DFT results

At the r2SCAN+rVV10 level, OsOF3 (space group Cmcm) shows an avg. Bader vol. (Os) of 10.4 Å³, an avg. Bader vol. (O) of 11.2 Å³ and an avg. Bader vol. (F) of 12.1 Å³.
According to DFT (r2SCAN), LuNiAl (space group P6̄2m) has a plasma energy of 4.41 eV, a Fermi velocity vF (rms) of 4.44 ×10⁵ m/s, an interconnect figure of merit ρλ of 12.0 ×10⁻¹⁶ Ω m², a lowest plasma frequency ωp of 3.62 eV, a ħω_p (max) of 5.67 eV and a product of resistivity and electron mean free path along the most favourable axis of 7.35 ×10⁻¹⁶ Ω m².
At the DFT (r2SCAN) level, Zr6BSb2 (space group P-62m) shows a density of states at the Fermi level with spin-orbit coupling of 0.31 per eV per atom.
At the r2SCAN+rVV10 level, PdBiSb (space group Pmn2₁) shows a Pd 4d partial density of states at the Fermi level per eV per Pd atom of 0.23, a Bi 6s partial density of states at the Fermi level per eV per Bi atom of 0.053, a Bi 6p partial density of states at the Fermi level per eV per Bi atom of 0.41, a Sb 5s partial density of states at the Fermi level per eV per Sb atom of 0.071 and a Sb 5p partial density of states at the Fermi level per eV per Sb atom of 0.47.
At the DFT (r2SCAN) level, VSb₂ (space group C2/m) shows a V 3d partial density of states at the Fermi level per eV per V atom of 0.45, a Sb 5s partial density of states at the Fermi level per eV per Sb atom of 0.006 and a Sb 5p partial density of states at the Fermi level per eV per Sb atom of 0.057.
According to r2SCAN+rVV10, HgPdS₂ (space group C2/c) has a me* of 0.37 mₑ.
According to DFT (r2SCAN), Zr3TaZn8 (space group R3m) has a cell volume per atom of 16.0 Å3/atom.
According to r2SCAN+rVV10, LiCeTe₂ (space group R3̄m) has a minimum lithium–tellurium bond distance d_min of 3.09 Å and a minimum cerium–tellurium bond distance d_min of 3.18 Å.
At the r2SCAN shifted to the HSE06 gap level, KErP2S7 (space group P21/c) shows a n∞ of 2.22, a high-frequency dielectric constant of 4.94, a refractive index at 589 nm of 2.32, a Δn (long-wavelength limit) of 0.123, a birefringence at 589 nm of 0.155 and an Abbe number of 18.
According to r2SCAN+rVV10, BaB2Se4 (space group Cc) has a ∂Eg/∂p of -129 meV/GPa, a theoretical slope of Eg versus the natural logarithm of volume of 3.65 eV, a theoretical rate of change of the minimum vertical gap with the natural logarithm of volume of 2.99 eV and a K of 28.3 GPa.
According to r2SCAN+rVV10, MgGa₂Se₄ (space group P4̄2m) has a heat of formation of -0.91 eV per atom.
At the hybrid DFT (HSE06) level, ZnF₆ (space group P1̄) shows a theoretical smallest direct band-gap energy Eg,dir of 3.70 eV and a theoretical energy gap including spin-orbit interaction of 3.70 eV.
According to DFT (r2SCAN), Mn₃Fe (space group Immm) has a Mn 3d partial density of states at the Fermi level per eV per Mn atom of 0.52 and a Fe 3d partial density of states at the Fermi level per eV per Fe atom of 0.99.
At the r2SCAN+U level, Gd₇Ti₈O₂₆ (space group P1) shows a logarithmic volume derivative of the magnetic moment of 0.03 and a K of 123 GPa.
According to r2SCAN+rVV10, Cs₂KP (space group P6₃/mmc) has a K quadrupolar coupling magnitude of 6.82 MHz, a highest K NQR frequency of 3.41 MHz, a phosphorus electric field gradient (Vzz) of 0.41 ×10²¹ V/m² and a P quadrupolar asymmetry parameter ηQ of 0.00.
According to DFT (r2SCAN), MgPtAuZn (space group F-43m) has an ε′(633 nm) of -11 and an ε″(633 nm) of 6.8.